We ran HSE06 on PdF2-type magnesium fluoride (P = 8 GPa) and found that its calculated minimum direct band gap is 9.935 eV. Experimentally, MgF2 (P42/mnm) at ambient pressure has an optical gap of 11.8 eV (single crystal). We ran HSE06 on MgZr3 (No. 187) and found that its atomic volume is 23 A^3/atom. When Sc4SnO8 (No. 12) is calculated with r²SCAN+D3(BJ), the average high-frequency dielectric constant is 4.019 and the isotropically averaged refractive index n(λ → ∞) is 2.005. We ran PET-MAD-S 1.6 (machine-learned potential) on Mg2PN3 (Cmc21) (+1% biaxial strain in the (100) plane) and found that its strain energy per atom is 1.890 meV per atom and its mean in-plane normal stress in the tension-positive convention is 2.835 GPa. We ran HSE06 on BaCd2 (No. 191) (remark: doubtful: it relaxed to a cell whose proportions differ from the given one's by over 8%) and found that its electronic density of states near the Fermi level (within about 0.2 eV) is 0.776 states/eV per atom, its average Fermi velocity is 5.165 10⁵ m/s, its G_H is 8.03 GPa, its Hill Young's modulus E_H is 21.57 GPa, its elastic constant C11 is 48.66 GPa and its elastic constant C12 is 24.14 GPa. We ran PBEsol on Mg2PbGeP4 (No. 82) (constrained to the Mg2PbGeAs4 lattice) and found that its minimum optical phonon frequency ω_min at the Γ point (imaginary modes negative) is 82.39 cm-1. We ran HSE06 on manganese mononitride (No. 189) (remark: doubtful) and found that its minimum optical phonon frequency ω_min at the Γ point (imaginary modes negative) is -312.7 cm-1. We ran RPA@r²SCAN on MoSiGe (No. 153) and found that its formation energy per atom is -0.2 eV atom⁻¹. When In2Ga2P3Sb (No. 160) is calculated with HSE06, the formation energy per atom is -0.3 eV atom⁻¹. We ran r²SCAN+D3(BJ) on Ga4TeS3H4 (No. 1) and found that its atomic volume is 20 A^3/atom. We ran HSE06 on MoMnFeAl (No. 99) (remark: doubtful: it includes the strain energy of another functional's geometry) and found that its formation energy per atom is 0.5 eV atom⁻¹. When Cr8NiPd (No. 65) is calculated with MACE-MPA-0 (machine-learned potential), the formation energy per atom is 0.1 eV atom⁻¹. When W2TiMoSe8 (No. 25) (strained +2.25% in shear between [010] and [100]) is calculated with r2SCAN, the calculated band gap is 0.0 eV. When CsClF6 (No. 148) is calculated with HSE06, the calculated band gap is 4.6 eV. We ran AM05 on lithium zinc phosphate (No. 82) and found that its minimum optical phonon frequency ω_min at the Γ point (imaginary modes negative) is 161.7 cm-1. We ran WC on MgZr2Rh (P4mm) and found that its electronic density of states near the Fermi level (within about 0.2 eV) is 0.497 states/eV per atom and its average Fermi velocity is 4.017 10⁵ m/s. When R-12 (No. 43) (P = 6 GPa) is calculated with r²SCAN+D3(BJ), the calculated band gap is 5.9 eV. When CuAl2AsS2 (No. 119) is calculated with WC, the atomic volume is 20 A^3/atom. When NiAg2In (I4/mmm) is calculated with HSE06, the formation energy per atom is 0.0 eV atom⁻¹. When Cs4RbCuO2Te (P4/mmm) is calculated with r2SCAN, the electron effective mass m* is 0.52 m₀. When In2ZrF6 (No. 12) (under uniaxial strain of +2% in the [100] direction, other dimensions fixed) is calculated with PBEsol, the minimum optical phonon frequency ω_min at the Γ point (imaginary modes negative) is 38.21 cm-1, the average high-frequency dielectric constant is 3.273 and the isotropically averaged refractive index n(λ → ∞) is 1.809. When K2TiNbO6 (No. 225) is calculated with PBEsol, the electronic density of states near the Fermi level (within about 0.2 eV) is 0.464 states/eV per atom, the G_H is 103.6 GPa, the Hill Young's modulus E_H is 258.8 GPa, the elastic constant C11 is 361.2 GPa, the elastic constant C12 is 77.12 GPa and the elastic constant C44 is 83.70 GPa. When Ga2AlSb3 (No. 22) is calculated with HSE06, the calculated band gap is 0.0 eV. When LaInF6 (R-3) is calculated with PBEsol, the formation energy per atom is -3.3 eV atom⁻¹.